Calculations on LaZrNi2 (Amm2) with MACE-MPA-0 (machine-learned potential) (remark: without LO-TO splitting) yield a highest Γ-point phonon frequency of 167 cm^-1.
With HSE06, we obtain for LaScPt2Zn (I-4m2) (remark: without LO-TO splitting) a highest Γ-point phonon frequency of 237 cm^-1.